Computed values

formula, symmetry, system, functional, remark, result
4H-SiC, -, "C-on-Si antisite defect complexed with Ti substituting for Si (C_Si–Ti_Si), 4H polytype, charge 0, on the Si site with 4 C at 1.88 to 1.89 Å, atom: C with 3 Si at 1.86 Å and 1 Ti at 2.02 Å, 2.0 Å from the defect", HSE06 ΔSCF on r²SCAN geometries, such values missed their lab check, C 1s core-level shift relative to the same site in the perfect crystal -0.54 eV; C 1s BE shift referenced to the mean over C sites in the pristine host -0.56 eV
"ZrO2(-111) (monoclinic, fluorinated surface, 18.0 F/nm²)", -, "ligand transfer F* + CCl4 → Cl* + CFCl3, which hands Cl to a top Zr atom (originally bonded to 5 F and 3 O), 1.33 nm² slab cell", r²SCAN+rVV10, "other bonds change too; the product has a lower form; the starting site has a lower form; the surface is metastable, as it has a lower form", "zero-point energy correction to the reaction energy, from separated reactants to separated products 0.02 eV"
GeSe2 glass, -, one H2 molecule, r²SCAN on r²SCAN+rVV10 geometries, not checked against measurements; a learned potential made the glass, "solution energy at the most stable site (relative to the free gas, negative if bound, median of 5 cells) -0.03 eV"
β-Si3N4(0001) with respective NH2 and NH surface densities of 6.0 and 6.0 nm⁻², -, "reaction N-H* + SiH3Me → N-SiH2Me* + H2 (first ligand exchange), A_cell = 1.50 nm²", rev-vdW-DF2//r²SCAN+rVV10, r2SCAN+rVV10 missed its lab check on barriers, "barrier height ΔE‡ referenced to the adsorbed reactant state 1.44 eV; E(TS) − E(separated reactants) 1.16 eV; reverse energy barrier from the product state before desorption 1.86 eV; overall Ea (max. rise from any state to a later state, incl. desorption) 1.44 eV"
gas-phase reaction Mo(MeCp)(CO)(NO) + Si(OH)(OSiH3)3 → MoH(OSi(OSiH3)3)(MeCp)(CO)(NO), -, second reactant: a molecular model of a lone silanol; surface modeled: silica, ωB97X-D3(BJ), the path may end in a higher isomer of the product, "q(Mo) (Hirshfeld, product) 0.52 e"
bare wurtzite ZnO(10-10), -, "ordered monolayer of the sulfonic acid C8H18O3S (R-SO3H → RSO3* + H*, R = octyl, H* on a surface anion)", optB88-vdW on rev-vdW-DF2 geometries, "not checked against measurements; a small difference, which magnifies errors", reaction energy per additional molecule as coverage goes from 2.39 to 2.98 nm⁻² (negative if favourable) -4.3 eV; reaction energy per additional molecule as coverage goes from 2.98 to 3.98 nm⁻² (negative if favourable) -2.9 eV
Rh thermal ALD process CpRh(CO)2/O2 on Rh(100), -, "doses: 10 Pa for 2 s then 100 Pa for 10 s, with 5 s purges", a mean-field microkinetic model on r²SCAN+rVV10//rev-vdW-DF2 (worse than guessing on published processes), "this model missed its lab check; the precursor already loosens a ligand as it lands; the model has no sink for the precursor's carbon, so any that stays limits growth; no sign that the precursor is stable; saturation is unsure, as dense layers rebuild the surface", upper temperature limit of the ALD window (scanned from 50 to 400 °C) 400 °C
theta-Al2O3, C2/m, "Hf on Al's site next to a vacancy of Al, charge +1, spin 3/2, on the Al site with 4 O at a mean 1.77 Å and the Al site with 4 O at a mean 1.77 Å, about Cs symmetry, nucleus: Al with 6 O at 1.81 to 2.01 Å, 3.51 Å from the atom with the most spin", DD-PBE0 on HSE06 geometries, the ground state is unsure, ²⁷Al quadrupolar coupling constant -6.28 MHz; spin-up minus spin-down electron count in the atom's Voronoi cell -0.003 electrons
o-HfO2, Pca2_1, "Zr substituting for Hf complexed with Zr substituting for Hf (Zr_Hf–Zr_Hf), charge -1, spin 1/2, about C1 symmetry, nucleus: O with 1 Hf at 2.03 Å and 2 Zr at 2.08 to 2.12 Å, 2.12 Å from the atom with the most spin", PBEsol on HSE06 geometries, the electron may be partly the host's own, ¹⁷O isotropic hyperfine coupling constant 3.64 MHz; ¹⁷O anisotropic hfi parameter (A∥ − a)/2 -1.19 MHz; e²qQ/h for ¹⁷O 1.17 MHz; spin-up minus spin-down electron count in the atom's Voronoi cell 0.033 electrons
low-cristobalite SiO2(101) carrying 4.9 single (Q³) SiOH groups per 100 Å², -, "reaction O-Sn(iPr)(NMe2)2* + NH3 → O-Sn(iPr)(NH2)(NMe2)* + HNMe2 (co-reactant's ligand exchange; following O-H* + Sn(iPr)(NMe2)3 → O-Sn(iPr)(NMe2)2* + HNMe2; the grafted Sn is bonded to one O of the surface), A_cell = 1.63 nm²", r²SCAN+rVV10, the saddle covers only part of the step, lower bound for the imaginary frequency ν‡ at the saddle point 343 1/cm
amorphous 4:1:1 indium-gallium-zinc oxide, -, "Zn atom (bonded to 5 O; 3.39 Å from the defect) at an O vacancy (charge +2; the missing O was bonded to 2 In and 1 Zn; nearest metals In at 2.3 Å, Zn at 2.4 Å, In at 2.6 Å, Zn at 2.9 Å and In at 3.1 Å)", r2SCAN, such values missed their lab check; a learned potential made the glass, ⁶⁷Zn quadrupole coupling constant (C_Q) 9.3 MHz; EFG tensor asymmetry 0.81
amorphous 5:1:3 indium-gallium-zinc oxide, -, "In atom (with a share of the trapped electrons; neighbours O at 2.19, 2.20 and 2.21 Å; nearest metal Zn at 2.75 Å; 4.07 Å from the defect) at interstitial H (charge -1; as a hydroxyl; nearest metals Zn at 2.6 Å, In at 2.6 Å, Ga at 2.6 Å, Zn at 2.6 Å and Ga at 2.7 Å)", LAK on r²SCAN geometries, "such values missed their lab check, which had only other elements; a learned potential made the glass; it may ionize in a larger cell; metals trap two of the electrons, and in HSE06 such forms are almost never as stable as charge +1; includes a lasting rearrangement of the glass", ¹¹⁵In C_Q -377 MHz; EFG tensor asymmetry 0.37